DFT results

Q: What does HSE06 hybrid DFT give for H-decorated O vacancy near the interface of amorphous HfO2 on amorphous SiO2 (5.5 Å into the amorphous SiO2 from interface 1) (remark: one site in one model; not checked against measurements)?
A: The defect passivation energy, H2 molecule reference, mid-gap Fermi level of amorphous HfO2 (negative = energy released) is 0.38 eV.